DFT results

HSE06 hybrid DFT gives trigonal MoVTe4 [P-3m1] ((0001)-plane biaxial strain: -1%) a magnetic moment per atom of 0.17 μB per atom.
vdW-DF2 gives orthorhombic Al4InP2Sb3 [Imm2] (+0.75% [001] uniaxial strain) a volume per atom of 28.9 Å³/atom.
PBEsol+DMFT predicts that orthorhombic TaTiCo6 [Pmm2] has a largest local d moment surviving at long times in the paramagnet of 0.556 Bohr magnetons, a maximum short-time (τ = 0) d-shell moment of 1.612 Bohr magnetons and a quasi-particle mass in units of the bare band mass of 1.811.
HSE06 hybrid DFT gives monoclinic Cu3SbSe4 [Pc] (remark: doubtful: it includes the strain energy of another functional's geometry) a formation enthalpy of -0.16 eV atom⁻¹. In the lab, Cu3SbSe4 (I-42m) shows a formation enthalpy of -178.6 kJ/mol, or -0.2314 eV/atom (298 K, EMF).